PtSe8Sn2Ta (No. 156), P_Se (site 5 of 8), 1 out of 32 by rVV10 => electronic DOS in a window of about ±0.4 eV centered on the Fermi energy 0.330 states/eV per atom
AlB2-type ScZn2 by DFT-PBEsol => electronic DOS in a window of about ±0.4 eV centered on the Fermi energy 0.685 states/eV per atom
SSeZr2 (No. 74) by DFT (LDA) => electronic DOS in a window of about ±0.4 eV centered on the Fermi energy 0.651 states/eV per atom
IrRu5W2 (No. 139), Pt_Ir, 1 out of 4 by HSE12s => electronic DOS in a window of about ±0.4 eV centered on the Fermi energy 0.584 states/eV per atom
MoS2Se2V (No. 6) by DFT (LDA) => electronic DOS in a window of about ±0.4 eV centered on the Fermi energy 0.348 states/eV per atom, spin polarization near the Fermi level -5.11 %, maximum local spin moment 0.689 μB
CoFe (No. 187), Ru_Fe, 1 out of 18 by DFT-PBEsol (remark: doubtful: the cell isn't fully relaxed) => electronic DOS in a window of about ±0.4 eV centered on the Fermi energy 1.595 states/eV per atom, spin polarization near the Fermi level 18.10 %, total magnetization of the cell 19.05 μB, maximum local spin moment 1.796 μB
TiMo2Ge6 (C222) by r2SCAN+SOC => electronic DOS in a window of about ±0.4 eV centered on the Fermi energy 0.372 states/eV per atom
V9W4 (No. 166) by r2SCAN+SOC => electronic DOS in a window of about ±0.4 eV centered on the Fermi energy 0.794 states/eV per atom
Ni8Sc3Sn (No. 8), Sc_Ni^0 (site 2 of 4), 36-site supercell by DFT-HSE06 => electronic DOS in a window of about ±0.4 eV centered on the Fermi energy 0.524 states/eV per atom
Ca2RhPt3 (R-3m), neutral O interstitial, 24-atom cell by DFT-PBEsol => electronic DOS in a window of about ±0.4 eV centered on the Fermi energy 0.515 states/eV per atom
A15 AlV3 by WC => electronic DOS in a window of about ±0.4 eV centered on the Fermi energy 1.486 states/eV per atom, maximum local spin moment 0.000 μB
Ga2MgNb (No. 123), Cd_Mg, 1 out of 8 by SOGGA => electronic DOS in a window of about ±0.4 eV centered on the Fermi energy 0.569 states/eV per atom
Au4SbSr (No. 216), O_i^0, 24-site supercell by DFT-HSE06 => electronic DOS in a window of about ±0.4 eV centered on the Fermi energy 0.216 states/eV per atom
Hf4SSe4Te3 (No. 1), Va_Se^0 (site 2 of 4), 24-site supercell by HSE06+D3(BJ) => electronic DOS in a window of about ±0.4 eV centered on the Fermi energy 0.224 states/eV per atom
Si8TiV2W (No. 3), Va_Si^0 (site 1 of 8), 36-site supercell by HISS+SOC => electronic DOS in a window of about ±0.4 eV centered on the Fermi energy 0.257 states/eV per atom
Ta11MoIr12 (Cm) by SCAN+rVV10 => electronic DOS in a window of about ±0.4 eV centered on the Fermi energy 0.687 states/eV per atom